Compound  Space group  Case  Theory  Remark  Result
amorphous Al2O3 surface at a coverage of 7.2 OH per nm²  -  surface Al atom (bonded to 5 O, and to N of the adsorbate; 1.9 Å below the adsorbate-free surface's top heavy atom) beside intact adsorbed BuNH2, areal coverage of 0.90 per square nanometer  r2SCAN on r2SCAN+rVV10 geometries  one small patch, and a learned potential made the glass; the surface is metastable, as it has a lower form  ground-state q_Bader(Al) 2.51 e; net Bader charge of the core-ionized aluminum atom, core-hole charge included 2.93 e
Ge  Fd-3m  in tension along [100], other stresses relaxed  PBEsol  -  tensile Cauchy stress σ at a strain of 27.5% 14.5 GPa
monoclinic (P21/c) ZrO2 with N on 3.12% of the anion sites and H on 3.12% of the anion sites  -  stress-free, Zr32O60N2H2 cell  r2SCAN  not checked against measurements  mean electronic dielectric constant 4.97
the reaction CHOH* → CH* + OH* on Al-terminated γ-TiAl(110)  -  -  optB88-vdW//rev-vdW-DF2  the same calculation in rev-vdW-DF2 missed its lab check  transition-state energy relative to the adsorbed reactant 0.00 eV
amorphous HfO2 with 6.7 OH per nm²  -  reaction O-H* + Hf(OtBu)4 → O-Hf(OtBu)3* + tBuOH (Hf(OtBu)4 = tetrakis(tert-butoxo)hafnium) at a full inhibitor layer of butylphosphonic acid (bound by BuPO3H2 + OH* → PC4H10O3* + H2O; 3.3 per nm²), less one molecule per cell,, 1.19 nm² cell  ωB97M-V//r2SCAN+rVV10  not checked against measurements; a surface atom is drawn up, over an unknown barrier; an unconfirmed saddle; one patch of a glass that a learned potential made  apparent activation energy relative to the separated reactants -0.43 eV; inhibitor-induced shift in transition-state energy (inhibited minus uninhibited surface, each at its best site) 1.69 eV
amorphous SiO2 surface at a coverage of 4.1 OH per nm²  -  C atom (in a molecule with no bond to the surface; bonded to 2 H, N and C) of intact adsorbed (3-aminopropyl)triethoxysilane, areal coverage of 0.69 per square nanometer  HSE06 ΔSCF on r2SCAN+rVV10 geometries  not checked against measurements; one small patch, and a learned potential made the glass; the surface is metastable, as it has a lower form  core-level C 1s binding-energy shift (relative to C bonded to 2 H, N and C in gaseous APTES) 0.45 eV
a-GaZnO (Ga:Zn = 1:5)  -  Zn atom (neighbours O at 1.92, 1.92 and 2.01 Å; nearest metal Zn at 2.53 Å; 2.18 Å from the defect) at an O vacancy (charge +1; the missing O was bonded to 5 Zn; nearest metals Zn at 2.2 Å, Zn at 2.2 Å, Zn at 2.3 Å, Zn at 2.4 Å and Zn at 2.7 Å)  LAK on r2SCAN geometries  a learned potential made the glass; it may ionize in a larger cell; this form is never the stable one in HSE06  spin-up minus spin-down s-electron count in the atomic PAW sphere 0.034 electrons; p-orbital spin population in the atom's PAW sphere 0.042 electrons; atomic d spin population ρd within the PAW radius 0.014 electrons
the reaction Al(CH3CH(CH2)CH3)2(iPr-amd)* → Al(CH3CH(CH2)CH3)(iPr-amd)* + CH3CH(CH2)CH3* on Al-terminated θ-CuAl2(001)  -  iPr-amd: N,N'-diisopropylacetamidinate  harmonic transition-state theory on RPBE//rev-vdW-DF2  the reactant is unbound in this method, so this means little  log10(k1/s⁻¹), forward step, T = 200 °C -1.4; log10(k1/s⁻¹), forward step, T = 300 °C 0.8; log10(k1/s⁻¹), forward step, T = 400 °C 2.4
gaseous InFI⁻  -  singlet, anion of: fluoroiodoindium  ωB97X-D3(BJ)  -  net Hirshfeld charge on the In atom 0.02 e; net Hirshfeld charge on the F atom -0.49 e; net Hirshfeld charge on the I atom -0.53 e
wurtzite aluminium nitride  -  Al-on-N antisite, energetically preferred configuration in each charge state  HSE06  it may have changed its form; not checked against measurements  CTL (0/-1) referenced to the valence band edge, +2% in-plane biaxial strain on (001) 3.843 eV
bare (110) face of tungsten  -  reaction [C3H9O3Si]* + Hf(NMe2)4 → NMe2* + [C3H9O3Si]Hf(NMe2)3* (Hf(NMe2)4 = tetrakis(dimethylamido)hafnium) at a full inhibitor layer of trimethoxy(phenyl)silane (bound by SiPh(OMe)3 → SiC9H13O3* + ½ H2; 1.3 per nm²), at a gas pressure of 10 Pa, in a 1.48 nm² simulation cell  transition-state theory on r2SCAN+rVV10  not checked against measurements; from a constrained structure, not a true saddle; with estimated vibrations  log10 of the attempt frequency for reaction from the adsorbed state in s⁻¹ at 250 °C 8.5; log10(k/s⁻¹) from the adsorbed state at 250 °C -1.3
gas-phase dissociative ionization e⁻ + Pt(acac)2 → Pt(acac)⁺ + acac + 2 e⁻  -  acac: acetylacetonato  ωB97M-V//ωB97X-D3(BJ)  not checked against measurements  thermodynamic threshold (T = 0 K) 11.80 eV
gaseous RhO  -  name: rhodium monoxide  CCSD(T)//ωB97X-D3(BJ)  not checked against measurements; spin-contaminated  electron affinity at the fixed neutral geometry 1.56 eV; AEA 1.56 eV; VDE of the anion 1.56 eV
gas-phase dissociative electron attachment e⁻ + TiCl2(NMe2) → TiCl(NMe2) + Cl⁻  -  -  ωB97M-V//ωB97X-D3(BJ)  not checked against measurements  thermodynamic threshold (T = 0 K) 1.28 eV
the gas-phase reaction H2O + Si(OCH3)(OSiH3)3 → CH3OH + Si(OH)(OSiH3)3  -  second reactant: a molecular model of a methoxy group; surface modeled: silica  ωB97M-V//ωB97X-D3(BJ)  not checked against measurements  enthalpy barrier at 298 K with respect to the free reactants on the singlet potential energy surface 79.0 kJ/mol
gaseous CrCp2  -  name: bis(cyclopentadienyl)chromium  binary-encounter-Bethe (BEB) theory on Hartree-Fock orbitals with an ωB97M-V threshold  not checked against measurements; Hartree-Fock's electronic state may differ from DFT's  total cross section for ionization by electron impact at 50 eV 23.5 Å²; total cross section for ionization by electron impact at 70 eV 25.0 Å²; total cross section for ionization by electron impact at 100 eV 24.5 Å²; total cross section for ionization by electron impact at 200 eV 19.7 Å²; total cross section for ionization by electron impact at 500 eV 11.8 Å²; total cross section for ionization by electron impact at 1000 eV 7.18 Å²
clean cubic TaN(100) in a distorted geometry  -  surface Ta atom (bonded to 5 N, and to Si of the adsorbate; 0.6 Å below the adsorbate-free surface's top heavy atom) beside reacted SiMe3Cl (split into C3H9Si (on Ta) and Cl (on Ta)), areal coverage of 0.65 per square nanometer  r2SCAN ΔSCF on r2SCAN+rVV10 geometries  its lab check passed, but had no case like this; the thin slab distorts; the surface is metastable, as it has a lower form; the slab is probably too thin, so it may be 0.4 eV off; other products may be lower  Ta 4f7/2 binding energy shift relative to the substrate peak -0.33 eV; initial-state contribution to the Ta 4f7/2 core-level shift relative to the substrate peak -0.45 eV; Ta 4f7/2 final-state shift vs. the substrate line 0.12 eV
N(Ga)2(Al) dangling-bond defect near the interfaces of Si3N4 with the polar faces of Al0.25Ga0.75N  -  in the Al0.25Ga0.75N, 1.0 Å away from interface 2 with Si3N4, nitrogen face (000-1)  HSE06  one site in one model; a metastable level; the defect moves or rebonds away from this site; a nearby site is lower; a lower state of another sort isn't counted; this method failed its lab check on Si and SiC  thermodynamic charge-state transition energy (0/-1) measured from the valence band top of amorphous Si3N4 0.59 eV; conduction band minimum of amorphous Si3N4 minus the (0/-1) charge transition level 3.86 eV
Si (elemental silicon)  #227  cleavage along a (100) plane doped with P at Si sites, P coverage 1.69 atoms nm⁻² or 1 per 4 primitive 1×1 cells, no net cell charge, cleavage through a 1.36 Å interlayer gap  r2SCAN+rVV10 on r2SCAN geometries  not checked against measurements  relaxed ΔW_sep per P atom (bulk-to-surface E_seg, negative if embrittling) -1.41 eV; relative change in relaxed W_sep vs. the pure crystal -12.0 %; relaxed work of separation W_sep (both surfaces combined) 2.82 J/m2
polar orthorhombic (Pca21) ZrO2 with Gd on 6.25% of the cation sites and F on 3.12% of the anion sites  -  stress-free, one quasi-random Zr30Gd2O62F2 cell, single domain, axis 1 the long one and 3 along the polarization as counted from fluorite  r2SCAN  not checked against measurements  elastic constant C44 81 GPa; elastic constant C55 76 GPa; elastic constant C66 112 GPa
interfacial B in the Ir(111)/SiO2(0001) coincidence interface (crystalline SiO2, α-quartz structure, O-terminated)  -  1 solute per 0.83 nm², 13:4 surface unit cell match, twist angle 13.9°, SiO2 strain -0.4% and -0.4%  PBEsol  not checked against measurements; an idealized interface, with no sites tried inside the SiO2; the partner has distorted; a lower, rearranged form isn't counted  segregation energy at the most stable site, relative to an interstitial site in bulk Ir (negative = favorable segregation) -3.14 eV
bcc Mo(110) / C2/m Al8Mo3(010) junction  -  layers listed bottom to top, 26:2 commensurate supercell, up to 1.5% strain, close-packed directions misaligned by 16° between successive crystals  r2SCAN + Landauer transport  this method missed its lab check on sharp joins of pure metals; an idealized interface; sensitive to the cell, as the crystal has few channels; it has moments that may be an artifact  RA 58.1 fΩ m²; mean reflection coefficient for electrons arriving from the bottom Mo layer 99.0 %; R̄ for electrons incident from the upper Al8Mo3 42.1 %; Landauer conductance per unit area 0.01214 ×10¹⁵ S/m²
the reaction TaBr5* → TaBr4* + Br* on Si-terminated TaSi2(10-12)  -  -  optB88-vdW//rev-vdW-DF2  the same calculation in rev-vdW-DF2 missed its lab check  transition-state energy relative to the adsorbed reactant 0.13 eV; transition-state energy relative to the gas-phase reactant -1.86 eV
pristine RuAl (110) facet  -  C atom (bonded to 2 H, O and C; one of 4 alike) of intact adsorbed Si(OEt)4, areal coverage of 1.00 per square nanometer  RPBE ΔSCF on r2SCAN+rVV10 geometries  its lab check passed, but had no case like this; at best metastable, as a reacted form is lower  C 1s core-electron binding energy (CEBE) from EF on a scale anchored to one measured line 286.08 eV
wurtzite cadmium monosulfide  -  interstitial W atom  r2SCAN+rVV10  -  net atomic charge of W from Bader analysis, defect charge state +3 1.46 e; net atomic charge of W from Bader analysis, defect charge state +2 1.30 e; net atomic charge of W from Bader analysis, defect charge state +1 1.05 e
amorphous In-Ga-Zn-O (In:Ga:Zn = 1:2:1)  -  Ga atom (bonded to 4 O; 3.60 Å from the defect) at an O vacancy (charge +2; the missing O was bonded to 1 In, 1 Ga and 1 Zn; nearest metals Zn at 2.1 Å, Ga at 2.7 Å, In at 2.9 Å, Zn at 3.4 Å and Ga at 3.5 Å)  LAK on r2SCAN geometries  such values missed their lab check; a learned potential made the glass; includes a lasting rearrangement of the glass  ⁷¹Ga quadrupolar coupling constant C_Q 22.8 MHz
an isolated pair of neutral Mn and Tc atoms  -  lowest electronic state found, spin-unrestricted  scalar-relativistic r2SCAN  -  expectation value of the total spin-squared operator S² at r = 0.25 Å 0.00; expectation value of the total spin-squared operator S² at r = 0.3 Å 0.00; expectation value of the total spin-squared operator S² at r = 0.35 Å 0.00; expectation value of the total spin-squared operator S² at r = 0.4 Å 0.00; expectation value of the total spin-squared operator S² at r = 0.45 Å 0.00; expectation value of the total spin-squared operator S² at r = 0.5 Å 2.01
the reaction Si2H6* → SiH3SiH2* + H* on Si-terminated C54-TiSi2(111) precovered with 8.8 Br per nm²  -  1.36 nm² cell  RPBE//rev-vdW-DF2  the surface itself rearranges; the layer has a lower arrangement that the search missed; the search may have missed a lower arrangement of the layer; may include a further rebuilding of the surface; the layer is metastable; the reactant is unbound in this method, so this means little  transition-state energy relative to the adsorbed reactant 2.14 eV
single gas-phase pair of neutral Rh and Os atoms  -  in the lowest electronic state located  scalar-relativistic r2SCAN  -  highest occupied one-electron energy level at an internuclear separation of 0.9 Å -4.16 eV; highest occupied one-electron energy level at an internuclear separation of 1 Å -4.48 eV; highest occupied one-electron energy level at an internuclear separation of 1.1 Å -3.65 eV; highest occupied one-electron energy level at an internuclear separation of 1.2 Å -3.88 eV; highest occupied one-electron energy level at an internuclear separation of 1.3 Å -3.93 eV; highest occupied one-electron energy level at an internuclear separation of 1.4 Å -3.98 eV
transition state for gas-phase ligand exchange between SiCl4 and SiH4 to give SiHCl3 and SiH3Cl  -  singlet pathway  ωB97X-D3(BJ)  -  magnitude of the imaginary wavenumber 259 cm^-1; d(Si–Si) of the additional bond between the reactants 2.97 Å; Mayer bond order (MBO) of the additional Si···Si interaction between the reactants 0.15; net charge of the first reactant fragment from Hirshfeld population analysis -0.03 e
CH3CH2I(ads) → CH2CH2I(ads) + H(ads) on Mo(110) at a CH2CHCH2 precoverage of 2.7 nm⁻²  -  slab cell with a surface area of 1.12 nm²  rev-vdW-DF2  this method missed its lab check on clean surfaces' barriers; the barrier may be too high, as the path starts above the reactants' lowest state; any barrier to entering the layer is left out; the saddle is mainly another motion than the bond's breaking; further bonds break past the saddle  transition-state energy relative to the gas-phase reactant -0.73 eV
NH3 adsorbed on NH-precovered Ru(0001) with 9.8 NH per nm²  -  slab cell with a surface area of 1.02 nm²  rev-vdW-DF2  the layer rearranges into a higher form than its reference, and a lower one may exist  shortest N-Ru distance (adsorbate N, surface Ru) 2.21 Å; intramolecular N–H bond length of the adsorbed species 1.02 Å